Computed values

| crystal | case | method | remark | electronic adsorption energy ΔE_ads, exothermic negative [eV] |
|---|---|---|---|---|
| Cr(acac)3 adsorbed on α-cristobalite SiO2(101) with 4.9 single silanols per nm² | associative (non-dissociative) adsorption at 0.61 nm⁻² | ωB97M-V//r2SCAN+rVV10 | the same calculation in r2SCAN+rVV10 missed its lab check | -1.53 |
| MoO2Cl2 on the chlorinated (-111) surface of monoclinic HfO2, carrying 2.3 terminal and 6.9 bridging Cl per nm² | associative (non-dissociative) adsorption at 0.76 nm⁻² | rev-vdW-DF2//r2SCAN+rVV10 | not checked against measurements | -0.38 |
| ClF3 adsorbed on fluorinated α-Al2O3(0001), with 15.3 bridging F per nm² | coverage 0.73 per nm², intact | HSE06-D3//r2SCAN+rVV10 | not checked against measurements | -0.23 |
| HNMe2 adsorbed on Mo(110), with half a layer of O in threefold hollows (2×1) | associative (non-dissociative) adsorption at 0.89 nm⁻² | vdW-DF2 | not checked against measurements | -1.05 |